## InSbS2 (P21/m)
an optimally tuned hybrid (PBE-based) results
tuned fraction of short-range exact exchange: 23.5 %
quadratic spread of the Wannier function used to tune the functional: 5.48 Å²